## intermediate in the aqueous oxidation of the Si-H bond of SiH(SiH3)2-H (a cluster model of silicon) by ClO⁻, 3 further explicit waters, etchant at 1 mol/L, multistep oxidation; at this point: adduct
ωB97M-V/SMD//B3LYP-D4 results
Si-H Wiberg bond order (bond to the leaving group): 0.79
intrinsic atomic orbital charge on the central Si: 0.33 e
intrinsic atomic orbital charge on the leaving H: -0.25 e
Si-O Wiberg bond order (new bond): 0.26

## the second transition state in the aqueous cleavage of the Si-H bond of SiH(SiH3)2-H (a cluster model of silicon) by HF2⁻, 6 further explicit waters, etchant at 1 mol/L, associative path; at this point: Si-H breaks and H transfer
ωB97M-V/SMD//B3LYP-D4 results
Si-H Wiberg bond order (bond to the leaving group): 0.28
intrinsic atomic orbital charge on the central Si: 0.57 e
intrinsic atomic orbital charge on the leaving H: -0.26 e

## second transition state in the aqueous cleavage of the Si-H bond of SiHF2-H by water, 3 further explicit waters, in pure water, associative path; at this point: Si-H breaks and H transfer
ωB97M-V/SMD//B3LYP-D4 results
Si-H Wiberg bond order (bond to the leaving group): 0.39
intrinsic atomic orbital charge on the central Si: 1.63 e
intrinsic atomic orbital charge on the leaving H: -0.28 e

## the first transition state in the aqueous oxidation of the Si-H bond of Si(SiH3)(CH3)(OH)-H (a cluster model of silicon with carbon) by peracetic acid, 3 further explicit waters, etchant at 1 mol/L, multistep oxidation; at this point: Si-O forms
ωB97M-V/SMD//B3LYP-D4 results
Si-H Wiberg bond order (bond to the leaving group): 0.85
intrinsic atomic orbital charge on the central Si: 1.06 e
intrinsic atomic orbital charge on the leaving H: -0.23 e
Si-O Wiberg bond order (forming bond): 0.14